First-principles data

Q: What does LAK on r2SCAN geometries give for an O atom (bonded to 2 Ga and 1 Zn; to 1 In, 2 Ga and 1 Zn without the defect; 3.49 Å from the defect) at an O vacancy (charge +2; the missing O was bonded to 3 In and 1 Ga; nearest metals In at 2.2 Å, In at 2.3 Å, In at 2.5 Å, Ga at 2.6 Å and Ga at 3.1 Å) in amorphous In-Ga-Zn oxide (In:Ga:Zn = 2:1:3) (remark: such values missed their lab check; a learned potential made the glass)?
A: The quadrupole coupling C_Q of ¹⁷O is -3.76 MHz.

Q: What does LAK on r2SCAN geometries give for an O atom (neighbours Ga at 1.86 Å (which has 4 O), Ga at 1.94 Å (4 O), Zn at 2.10 Å (4 O), Zn at 2.25 Å (5 O); 2.4 Å from the defect) at an O vacancy holding one H (charge +1; as H on metal; the missing O was bonded to 1 Ga and 2 Zn; nearest metals Zn at 2.0 Å, Ga at 2.1 Å, Zn at 2.3 Å, Ga at 2.9 Å and Ga at 3.2 Å) in gallium zinc oxide (amorphous, 1 Ga per 1 Zn) (remark: such values missed their lab check; a learned potential made the glass; the sign means little, as η is near 1)?
A: The quadrupole coupling C_Q of ¹⁷O is 1.99 MHz and the field-gradient asymmetry η is 0.81.

Q: What does LAK on r2SCAN geometries give for an O atom (bonded to 3 Ga; 3.03 Å from the defect) at an O vacancy (charge 0; the missing O was bonded to 2 Ga and 1 Zn; nearest metals Zn at 1.5 Å, Ga at 1.9 Å, Ga at 2.4 Å, Zn at 3.2 Å and Zn at 3.4 Å) in gallium zinc oxide (amorphous, 1 Ga per 2 Zn) (remark: such values missed their lab check; a learned potential made the glass)?
A: The quadrupole coupling C_Q of ¹⁷O is 4.81 MHz.

Q: What does LAK on r2SCAN geometries give for an O atom (bonded to 1 Ga and 2 Zn at 1.82 to 1.93 Å) in amorphous Ga-Zn oxide (Ga:Zn = 1:5) (defect-free, quenched sample 5) (remark: such values missed their lab check; a learned potential made the glass)?
A: The quadrupole coupling C_Q of ¹⁷O is 5.48 MHz.

Q: What does HSE06 on r2SCAN geometries give for an O atom (bonded to 1 In and 2 Ga; to 2 In and 2 Ga without the defect; 2.48 Å from the defect) at interstitial H (charge -1; as a hydroxyl; nearest metals In at 2.5 Å, In at 2.5 Å, In at 2.6 Å, In at 2.8 Å and Ga at 3.0 Å) in indium gallium oxide (amorphous, 1 In per 1 Ga) (remark: such values missed their lab check; a learned potential made the glass; metals trap two of the electrons, and in HSE06 such forms are almost never as stable as charge +1; includes a lasting rearrangement of the glass)?
A: The quadrupole coupling C_Q of ¹⁷O is 4.46 MHz.

Q: What does HSE06 on r2SCAN geometries give for an O atom (bonded to 3 In and 1 Ga; 3.13 Å from the defect) at an O vacancy (charge +2; the missing O was bonded to 2 In and 1 Ga; nearest metals Ga at 2.0 Å, In at 2.2 Å, In at 2.5 Å, Ga at 3.3 Å and Zn at 3.6 Å) in amorphous In-Ga-Zn-O (In:Ga:Zn = 2:1:2) (remark: such values missed their lab check; a learned potential made the glass; includes a lasting rearrangement of the glass)?
A: The quadrupole coupling C_Q of ¹⁷O is 2.70 MHz.

Q: What does HSE06 on r2SCAN geometries give for an O atom (bonded to 3 In and 1 Zn; 2.91 Å from the defect) at an O vacancy with one H 3.2 Å away (charge -1; as H on metal; the missing O was bonded to 3 In and 1 Ga; the metals nearest to the vacant site are Zn at 1.4 Å, In at 1.8 Å, In at 2.3 Å, Ga at 3.0 Å and Ga at 3.5 Å) in low-density a-InGaZnO4 (ρ = 5.53 g/cm³) (remark: such values missed their lab check; a learned potential made the glass; metals trap two of the electrons, and in HSE06 such forms are almost never as stable as charge +1; includes a lasting rearrangement of the glass)?
A: The quadrupole coupling C_Q of ¹⁷O is 3.76 MHz.

Task: estimate the r2SCAN with semicore states result for an O atom (bonded to 2 Ga at 1.78 to 1.83 Å) in Ga2O3 with an amorphous structure (defect-free, melt-quenched sample 7) (remark: such values missed their lab check; a learned potential made the glass).
Answer: quadrupole coupling C_Q of ¹⁷O 5.00 MHz

Task: estimate the LAK on r2SCAN geometries result for an O atom (bonded to 1 In, 1 Ga and 1 Zn; 3.81 Å from the defect) at an O vacancy with one H 2.7 Å away (charge -1; as H on metal; the missing O was bonded to 2 In and 2 Zn; the metals nearest to the vacant site are In at 1.7 Å, Zn at 1.9 Å, In at 2.0 Å, Zn at 2.7 Å and Ga at 3.6 Å) in amorphous In-Ga-Zn-O (In:Ga:Zn = 5:1:6) (remark: such values missed their lab check; a learned potential made the glass; it may ionize in a larger cell; metals trap two of the electrons, and in HSE06 such forms are almost never as stable as charge +1).
Answer: quadrupole coupling C_Q of ¹⁷O 3.97 MHz

Q: What does r²SCAN give for an O atom (bonded to 2 In, 1 Ga and 1 Zn; 3.98 Å from the defect) at interstitial H (charge +1; as a hydroxyl; nearest metals Ga at 2.4 Å, In at 2.6 Å, Ga at 2.7 Å, Ga at 3.1 Å and Ga at 3.2 Å) in amorphous In-Ga-Zn oxide (In:Ga:Zn = 3:2:1) (remark: such values missed their lab check; a learned potential made the glass; includes a lasting rearrangement of the glass)?
A: The quadrupole coupling C_Q of ¹⁷O is 4.83 MHz and the field-gradient asymmetry η is 0.61.

Q: What does LAK on r2SCAN geometries give for an O atom (bonded to 1 In and 3 Zn at 2.00 to 2.20 Å) in indium zinc oxide (amorphous, 1 In per 1 Zn) (defect-free, melt-quenched sample 5) (remark: such values missed their lab check; a learned potential made the glass)?
A: The quadrupole coupling C_Q of ¹⁷O is -3.00 MHz.

Task: estimate the LAK on r2SCAN geometries result for an O atom (bonded to 1 In and 3 Zn; 3.96 Å from the defect) at interstitial H (charge +1; as a hydroxyl; nearest metals Zn at 2.3 Å, Zn at 2.4 Å, In at 2.5 Å, In at 2.7 Å and Zn at 2.9 Å) in indium zinc oxide (amorphous, 1 In per 5 Zn) (remark: such values missed their lab check; a learned potential made the glass).
Answer: quadrupole coupling C_Q of ¹⁷O 2.23 MHz